Computed values

- dissociative electron ionisation of an isolated SiHBrI2 molecule into SiHBrI⁺, atomic iodine and 2 outgoing electrons: CCSD(T)//ωB97X-D3(BJ) (remark: not checked against measurements) thermochemical threshold energy at 0 K 10.43 eV
- F adatom, S side, on free-standing monolayer Janus 2H-MoSSe: HSE (remark: such sites, shapes and spins missed their lab check) net spin moment (charge +1) 0.0 μB, distance from the F atom to its nearest neighbour, S (charge +1) 1.58 Å, height of the F atom above the sheet's outer atomic plane (charge +1) 1.41 Å, Bader charge of the F atom (charge +1) -0.67 e, net spin moment (charge 0) 1 μB, distance from the F atom to its nearest neighbour, S (charge 0) 1.77 Å
- S atom at a Σ9 [1-10] asymmetric tilt boundary with (111)/(-1-15) boundary planes in fcc Cu, area per solute atom of 1.00 nm²: RPBE (remark: only its sign in r2SCAN was checked against measurements) Rice-Wang change in the work of separation per solute atom (negative if embrittling) (solute left where the cleavage finds it) -1.25 eV
- w-ZnO:Mg with Mg at 16.7% of cation sites, (0001) film, in-plane biaxial strain -1%, a single quasi-random Zn40Mg8O48 configuration, best (lowest) unconstrained path found for reversing P in 48 f.u.: LDA (remark: not checked against measurements) switching barrier 67.4 meV per formula unit
- the gas-phase dissociative ionization e⁻ + GeCl2(NCMe) → GeCl(NCMe)⁺ + Cl + 2 e⁻, NCMe: acetonitrile: ωB97M-V//ωB97X-D3(BJ) (remark: not checked against measurements) thermochemical threshold energy at 0 K 10.03 eV
- amorphous Si3N4 with 4.3 NH2 and 4.3 NH per nm², MoCl5 adsorbed on a full inhibitor layer of trichloro(propyl)silane (bound by Si(nPr)Cl3 + H* → SiC3H7Cl2* + HCl; 2.6 per nm²), less one molecule per cell,, 1.16 nm² cell: transition-state theory on optB88-vdW//r2SCAN+rVV10 (remark: not checked against measurements; one patch of a glass that a learned potential made; the slab has a lower form; with estimated vibrations) log10 of the rate constant of molecular desorption in s⁻¹ (250 °C) 11.7
- hydrogen abstraction from CH3CH2OH* by acac*, yielding CH3CH2O* and Hacac*, on Ru(0001), Hacac: acetylacetone (enol), acac: acetylacetonate: harmonic transition-state theory on optB88-vdW//rev-vdW-DF2 (remark: the same calculation in rev-vdW-DF2 missed its lab check on barriers) log10 of the forward rate constant in s⁻¹ (200 °C, per site at unit coverages) 12.7, log10 of the forward rate constant in s⁻¹ (300 °C, per site at unit coverages) 12.6, log10 of the forward rate constant in s⁻¹ (400 °C, per site at unit coverages) 12.6, log10 of the backward rate constant in s⁻¹ (300 °C, per site at unit coverages) 11.8
- Ga2O3 (amorphous), Ga atom (bonded to 5 O; 3.48 Å from the defect) at interstitial H (charge -1; as H on metal; nearest metals Ga at 1.6 Å, Ga at 2.4 Å, Ga at 2.6 Å, Ga at 2.9 Å and Ga at 2.9 Å): r²SCAN (remark: not checked against measurements; a learned potential made the glass; the structure isn't a minimum in HSE06; usually not the lowest form at this charge; without the cell's charged background, about 0.2 eV higher per unit of positive charge; with the core hole its sign may differ) initial-state Ga 1s binding-energy shift (relative to its element's mean in the defect-free film) -0.31 eV, initial-state Ga 1s binding-energy shift (relative to the same atom without the defect) -0.07 eV